First-principles data

SCAN run on CaCdSSe (Pmm2, no. 25), Ga substituting for Cd, 25% Ga (remark: doubtful) finished: net spin moment of the cell = 0.185 μB, largest spin moment on one atom = 0.051 μB
hybrid DFT (HSE06) run on MgMnTe2 (P-4m2), In substituting for Mg, 1 in 8 (remark: doubtful) finished: net spin moment of the cell = 1 μB
DFT (LDA) run on AgORb (I4/mmm, no. 139), Pb substituting for Ag, 1 in 12 (remark: doubtful: the moment doesn't fit the electron count, so bands are partly filled on this k-mesh) finished: net spin moment of the cell = 0.750 μB, largest spin moment on one atom = 0.439 μB
DFT (PBEsol) run on ordered Hf0.25Zr0.5Ti0.25O2 (I-4, no. 82), Lu substituting for Zr (8-fold site), 25% Lu (remark: doubtful: the moment doesn't fit the electron count, so bands are partly filled on this k-mesh) finished: net spin moment of the cell = 0.778 μB, largest spin moment on one atom = 0.073 μB
PBEsol+D3(BJ) run on Ca3F8Pb (Pm-3m, no. 221), O substituting for F, 1 in 16 finished: net spin moment of the cell = 1 μB, largest spin moment on one atom = 0.446 μB
DFT (r2SCAN) run on tungsten sulfide selenide (WSeS) (P-6m2, no. 187), Bi substituting for S (site 2 of 2), 1 in 12 (remark: doubtful) finished: net spin moment of the cell = 0.920 μB
DFT (PBEsol) run on Li3NbS4 (P-43m), As substituting for S, 12.5% As finished: net spin moment of the cell = 1 μB, largest spin moment on one atom = 0.291 μB
DFT (PBEsol) run on double perovskite Cs2AgInF6 (Fm-3m), O substituting for F, 16.7% O finished: net spin moment of the cell = 0.983 μB, largest spin moment on one atom = 0.401 μB
DFT (PBE) run on ordered Al0.75Ga0.25N (Pm-3m, no. 221), Ti substituting for Ga, 1 in 4 finished: net spin moment of the cell = 1 μB, largest spin moment on one atom = 0.681 μB
LAK run on Na5O6Re (C2/m, no. 12), neutral missing O atom (site 1 of 2), 36-atom cell finished: net spin moment of the cell = 2 μB, largest spin moment on one atom = 0.853 μB
DFT (r2SCAN) run on RbNa2BO3 (Pmmn), Ge substituting for B, 1 in 4 finished: net spin moment of the cell = 1 μB, largest spin moment on one atom = 0.238 μB
DFT (PBEsol) run on InAl2N3 (P3m1), Hg substituting for Al (site 1 of 4), 1 in 12 (remark: doubtful: the moment doesn't fit the electron count, so bands are partly filled on this k-mesh) finished: net spin moment of the cell = 0.786 μB, largest spin moment on one atom = 0.118 μB
DFT (PBEsol) run on molybdenite (molybdenum(IV) sulfide) (P6_3/mmc, no. 194), Bi substituting for S, under +3.6% of biaxial strain in the (0001) plane, 1 in 16 (remark: doubtful: the moment doesn't fit the electron count, so bands are partly filled on this k-mesh) finished: net spin moment of the cell = 0.812 μB, largest spin moment on one atom = 0.207 μB
PBE+U run on ordered In0.5Ga0.5AlO3 (Cm, no. 8), Co substituting for Al (6-fold site), 1 in 6 finished: net spin moment of the cell = 4 μB, largest spin moment on one atom = 3.056 μB
DFT (PBE) run on ordered Ga1.5Al0.5O3 (R3, no. 146), neutral missing Ga atom (site 1 of 3), 40-atom cell finished: net spin moment of the cell = 2.999 μB, largest spin moment on one atom = 0.408 μB
DFT (PBE) run on aluminium nitride (AlN) (F-43m, no. 216), neutral missing N atom, 54-atom cell finished: net spin moment of the cell = 0.948 μB, largest spin moment on one atom = 0.011 μB
DFT (PBEsol) run on ordered Mg0.4Zn0.6S (Cm, no. 8), N substituting for S (site 1 of 5), 1 in 15 (remark: doubtful: the moment doesn't fit the electron count, so bands are partly filled on this k-mesh) finished: net spin moment of the cell = 0.597 μB, largest spin moment on one atom = 0.133 μB
hybrid DFT (HSE06) run on AsBiCaMn (I-4m2, no. 119), Ni substituting for Mn, under +3% of biaxial strain in the (001) plane (on the ordered crystal's own axes), 1 in 10 (remark: doubtful: the k-mesh, or the interpolation on it, may be too coarse) finished: net spin moment of the cell = 3 μB
DFT (PBEsol) run on GaAs (P3m1), Fe substituting for Ga, 1 in 18 (remark: doubtful: the moment doesn't fit the electron count, so bands are partly filled on this k-mesh) finished: net spin moment of the cell = 3.789 μB, largest spin moment on one atom = 2.843 μB
DFT (PBEsol) run on ordered Ga0.5Al0.5As (P3m1, no. 156), Ge substituting for Ga (site 2 of 3), 1 in 9 (remark: doubtful) finished: net spin moment of the cell = 0.245 μB, largest spin moment on one atom = 0.032 μB
DFT (PBE) run on ordered Cd0.5Zn0.5Sn0.5Ge0.5O3 (R3, no. 146), Al substituting for Sn, 1 in 4 finished: net spin moment of the cell = 1 μB, largest spin moment on one atom = 0.075 μB
DFT (r2SCAN) run on Al5GaP4Sb2 (Cm, no. 8), Mg substituting for Al (site 3 of 5), 20% Mg (remark: doubtful) finished: net spin moment of the cell = 0.333 μB, largest spin moment on one atom = 0.123 μB
r²SCAN+rVV10 run on Hf3SSe5 (P3m1), neutral Se vacancy (site 3 of 5), 63-atom cell (remark: doubtful: the moment doesn't fit the electron count, so bands are partly filled on this k-mesh) finished: net spin moment of the cell = 1.724 μB, largest spin moment on one atom = 0.148 μB
DFT (PBEsol) run on beta-Si3N4 (P63/m), neutral N vacancy (site 1 of 2), 28-atom cell (remark: doubtful) finished: net spin moment of the cell = 0.276 μB, largest spin moment on one atom = 0.042 μB
DFT (PBE) run on CdNiTe4Ti, neutral missing Cd atom in a sheet, 28-atom cell (remark: doubtful) finished: net spin moment of the cell = 1.34 μB
DFT (PBE) run on ordered Mo0.5W0.5O3 (P4mm, no. 99), neutral native O interstitial, 32-atom cell finished: net spin moment of the cell = 2 μB
DFT (r2SCAN) run on copper zinc tin sulphide (Cu2ZnSnS4) (I-4, no. 82), Nb substituting for Sn, 1 in 4 finished: net spin moment of the cell = 0.926 μB, largest spin moment on one atom = 0.810 μB
DFT (r2SCAN) run on Si5GeN8 (Pm), neutral N vacancy (site 6 of 8), 28-atom cell (remark: doubtful) finished: net spin moment of the cell = 0.333 μB, largest spin moment on one atom = 0.055 μB
DFT (LDA) run on manganese thiophosphate (MnPS3) (C2/m, no. 12), Zn substituting for Mn, 1 in 6 finished: net spin moment of the cell = 4.999 μB, largest spin moment on one atom = 4.072 μB
DFT (PBE) run on zirconium oxide (ZrO2) (C2/m, no. 12), Y substituting for Zr (site 2 of 2), 12.5% Y finished: net spin moment of the cell = 1 μB, largest spin moment on one atom = 0.409 μB
PBE+rVV10L run on C (Fmmm), N substituting for C, 1 in 48 (remark: doubtful) finished: net spin moment of the cell = 0.222 μB, largest spin moment on one atom = 0.019 μB
DFT (PBEsol) run on ordered Mg0.5Zn0.5Cl2 (P-4m2, no. 115), Li substituting for Mg, 1 in 4 (remark: doubtful) finished: net spin moment of the cell = 0.000 μB, largest spin moment on one atom = 0.000 μB